W<sub>2</sub>Mo<sub>2</sub>S<sub>5</sub>Se<sub>3</sub>, 2D sheet | DFT-PBE (remark: doubtful) | electron affinity χ: 3.82 eV